Calculated properties

PBEsol on HSE06 geometries run on rutile titanium(IV) oxide in P4₂/mnm, H interstitial defect, charge 0, spin 1/2, about C1 symmetry, nucleus: Ti with 6 O at 1.90 to 2.01 Å, 3.56 Å from the atom with the most spin (remark: not checked against measurements) finished: ⁴⁷Ti QCC = -13.9 MHz
r2SCAN on HSE06 geometries run on monoclinic HfO2 in P21/c, interstitial Ti, charge +3, spin 1/2, about C1 symmetry, nucleus: Ti with 6 O at 1.89 to 2.67 Å and 2 Hf at 2.57 to 2.69 Å, part of the defect and with the most spin (remark: not checked against measurements) finished: ⁴⁷Ti QCC = 99.0 MHz
PBEsol on HSE06 geometries run on β-trisilicon tetranitride in P6₃/m, Ti interstitial defect, charge +2, spin 1, about S6 symmetry, nucleus: Ti with 6 N at 2.39 Å, part of the defect and with the most spin (remark: not checked against measurements) finished: ⁴⁷Ti QCC = 49.9 MHz
PBEsol on HSE06 geometries run on 4H-carborundum, Ti interstitial defect, 4H polytype, charge 0, spin 1, about Cs symmetry, nucleus: Ti with 6 C at 2.13 to 2.36 Å and 6 Si at 2.20 to 2.46 Å, part of the defect and with the most spin (remark: not checked against measurements; the ground state is unsure) finished: ⁴⁷Ti QCC = 17.6 MHz
DD-PBE0 on HSE06 geometries run on hexagonal gallium mononitride, Ti interstitial defect, charge +1, spin 3/2, about C3v symmetry, nucleus: Ti with 6 N at 2.18 to 2.38 Å and 6 Ga at 2.34 to 2.56 Å, part of the defect and with the most spin (remark: not checked against measurements; the ground state is unsure) finished: ⁴⁷Ti QCC = 3.42 MHz
r2SCAN on HSE06 geometries run on c-elemental silicon, Ti interstitial defect, charge +1, spin 3/2, about Td symmetry, nucleus: Ti with 10 Si at 2.47 to 2.77 Å, part of the defect and with the most spin (remark: not checked against measurements) finished: ⁴⁷Ti QCC = 0.00 MHz
DD-PBE0 on HSE06 geometries run on rutile SnO2 in P42/mnm, Ti on Sn's site, charge +1, spin 1/2, about C2v symmetry, nucleus: Ti with 6 O at 1.85 to 2.21 Å, part of the defect, 2.21 Å from the atom with the most spin (remark: not checked against measurements) finished: ⁴⁷Ti QCC = -23.4 MHz
DD-PBE0 on HSE06 geometries run on sinoite (disilicon dinitride oxide), Ti-on-Si substitution, charge -1, spin 1/2, about C1 symmetry, nucleus: Ti with 1 O at 1.84 Å and 3 N at 1.95 to 1.97 Å, part of the defect and with the most spin (remark: not checked against measurements) finished: ⁴⁷Ti QCC = 37.7 MHz
r2SCAN on HSE06 geometries run on hafnium zirconate in Pc, Ti-on-Hf substitution, polar orthorhombic phase, Hf and Zr in alternate (001) planes, charge -1, spin 1/2, about C1 symmetry, nucleus: Ti with 7 O at 2.03 to 2.42 Å, part of the defect and with the most spin (remark: not checked against measurements) finished: ⁴⁷Ti QCC = 55.3 MHz
DD-PBE0 on HSE06 geometries run on monoclinic zirconium(IV) oxide, Ti-on-Zr substitution, charge +2, spin 1, about C1 symmetry, nucleus: Ti with 7 O at 1.89 to 2.17 Å, part of the defect, 2.11 Å from the atom with the most spin (remark: not checked against measurements; a lower, rearranged state exists) finished: ⁴⁷Ti QCC = -21.7 MHz